We ran DFT (r2SCAN) on Ru at the Σ3 STGB (boundary plane (111), tilt axis [11̄0]) in bcc Mo (1.45 at/nm² of solute) (remark: this method missed its lab check) and found that its segregation energy from its most stable site in bulk Mo (negative if bound) (most stable site) is -1.18 eV.